{"compound": "ZrGeSi4N8", "space_group": "Pm", "method": "GGA-PBE", "remark": "doubtful: the cell and its end members may not have kept one structure", "energy of mixing from GeSi2N4 and ZrSi2N4 in the P21/m structure [meV/atom]": 35.28}